Simulation summary

DFT-HSE06 predicts that Mg5CdHfO8 (Immm) (remark: doubtful: it includes the strain energy of another functional's geometry) has an energy of mixing ΔE_mix (reference states: Mg6HfO8 and Cd6HfO8, both in space group Fm-3m) of 32.31 meV per atom.